We ran RPBE on r2SCAN geometries on In on Ti's site in amorphous Ti42Si8N50 (mean over sites) (remark: not checked against measurements; a learned potential made the glass; sites were chosen for an easy hop of the host's atom) and found that its ΔE‡ for the hop into a neighboring Ti vacancy is 0.46 eV.

We ran PBEsol on HSE06 geometries on the O_i–Ge_La complex in hexagonal lanthanum sesquioxide (charge +2, spin 1/2, about C1 symmetry, nucleus: La with 8 O at 2.31 to 3.20 Å, 2.58 Å from the atom with the most spin) and found that its net unpaired spin inside the atomic Voronoi polyhedron is -0.002 electrons.

We ran r2SCAN meta-GGA on a regular Si-Si bond with added H and OH near the interface of SiO2 on Si0.75Ge0.25(001) strained to Si (1.6 Å into the Si0.75Ge0.25 from interface 1) (remark: one site in one model; its depth differs with its charge; this method missed its lab check) and found that its O-H bond distance, charge state 0 is 0.972 Å, its harmonic O–H stretching wavenumber in charge state 0 is 3522 1/cm, its anharmonic ν(O-H), q = 0 is 3253 1/cm, its harmonic ω(O-D) at charge state 0 is 2564 1/cm and its anharmonic O–D stretching-mode wavenumber (q = 0) is 2422 1/cm.

When Al(CH3)2_ads + CuI_ads → Al(CH3)2I_ads + Cu_ads on mixed Al/Cu-terminated θ-CuAl2(101) is calculated with r2SCAN+rVV10//rev-vdW-DF2 (remark: the same calculation in rev-vdW-DF2 missed its lab check), the reaction barrier referenced to the separately adsorbed reactants is 0.47 eV.

When Sn_C in 3C-carborundum (+3 charge state with 3 unpaired e⁻) is calculated with HSE06 hybrid DFT (remark: its small supercell probably lowers the symmetry; from a small supercell, whose images affect the defect strongly), the on-site force constant of Sn along the softest direction is 17.6 eV/Å², the Sn self-force constant in the principal direction of intermediate stiffness is 17.6 eV/Å² and the on-site spring constant k_max of tin in the direction of greatest stiffness is 17.7 eV/Å².

When a kink in the A step (close-packed, with a square microfacet) on the (111) surface of Ir (Fm-3m) (unreconstructed, from the vicinal (15 13 23) surface with kinks 12.2 Å apart and terraces 8.9 Å wide) is calculated with LDA on rescaled PBEsol geometries (remark: the same calculation in r2SCAN+rVV10 missed its lab check; not converged with the slab's thickness or the k-mesh), the formation energy per kink is 299 meV, the average distance between independent, thermally generated kinks as estimated at 25 °C is 16000 nm, the average distance between independent, thermally generated kinks as estimated at 200 °C is 210 nm and the average distance between independent, thermally generated kinks as estimated at 400 °C is 24 nm.

We ran harmonic transition-state theory on rev-vdW-DF2 on the reaction TiCpCl3* → TiCl3* + (Cp)* on Al-terminated γ-TiAl(110) precovered with 3.7 CH3CH(CH2)CH3 per nm² (supercell area of 1.37 nm²) (remark: this method missed its lab check on clean surfaces' barriers; the surface itself rearranges; the layer rearranges into a higher form than its reference, and a lower one may exist; may include a further rebuilding of the surface; no saddle, and the path may rise further; may be too fast, as any rise to the separated fragments isn't counted) and found that its log10(k1/s⁻¹), forward step, T = 200 °C is -5.3, its log10(k1/s⁻¹), forward step, T = 300 °C is -2.3, its log10(k1/s⁻¹), forward step, T = 400 °C is -0.2 and its log10(reaction probability per collision from the gas) at 300 °C, site blocking by the layer ignored is -15.4.

When an F atom (bonded to 3 In of the surface) of reacted ClF3 (split into ClF2 (on In and O) and F (on In)) on bixbyite In2O3 exposing an adsorbate-free (111) plane (θ = 0.56 nm⁻²) is calculated with r2SCAN+rVV10 (remark: other products may be lower), the minimum adsorbate–substrate bond length d(F–In) is 2.26 Å, the maximum F–In bond distance to the substrate is 2.34 Å and the z − z(top heavy atom of the adsorbate-free surface) is 0.1 Å.